DFT results

crystal & symmetry & case & method & remark & ¹⁰⁵Pd isotropic hyperfine parameter a [MHz] & ¹⁰⁵Pd axial hyperfine constant b (with A∥ = a + 2b) [MHz] \\
\hline
m-hafnium oxide & - & Pd atom occupying a Hf lattice site, charge -3, spin 1/2, about C1 symmetry, nucleus: Pd with 4 O at 2.09 to 2.26 Å, part of the defect and with the most spin & r²SCAN on HSE06 geometries & transition-metal guests' couplings missed their lab check; the orbital term is left out, and may be large & 171 & 40.4 \\
alpha-alumina & R$\bar{3}$c, #167 & Pd atom occupying an Al lattice site, charge -2, spin 1/2, about C1 symmetry, nucleus: Pd with 6 O at 2.07 to 2.43 Å, part of the defect and with the most spin & HSE06 & transition-metal guests' couplings missed their lab check; the orbital term is left out, and may be large & 105 & -44.4 \\
rutile (titanium dioxide) & - & Pd atom occupying a Ti lattice site, charge -2, spin 1, about D2h symmetry, nucleus: Pd with 6 O at 2.10 to 2.16 Å, part of the defect and with the most spin & PBEsol on HSE06 geometries & transition-metal guests' couplings missed their lab check; the orbital term is left out, and may be large & 46.6 & 3.15 \\